Simulation summary

1. Zn3Cd4MgS8 (P3m1), uniaxially strained by +1.6% along [0001]: DFT (r2SCAN) calculated E_g (direct) 1.682 eV